We ran LAK on r2SCAN geometries on an O atom (bonded to 2 In and 2 Ga at 1.89 to 2.21 Å) in amorphous InGaZnO4 generated with a cooling rate of 270 K/ps (defect-free, melt-quenched sample 4) (remark: such values missed their lab check; a learned potential made the glass) and found that its C_Q(¹⁷O) is -0.80 MHz.